Calculated properties

clean Co(0001), H2O adsorbed on a full inhibitor layer of butylphosphonic acid (bound by BuPO3H2 → PC4H10O3* + ½ H2; 5.4 per nm²), A = 1.47 nm² per cell by r²SCAN+rVV10 => d(O_ads–Co_surf), shortest 2.03 Å, d(H_ads–O_surf), shortest 1.74 Å, d(H_ads–P_surf), shortest 2.51 Å, net Bader charge of the adsorbed molecule 0.04 e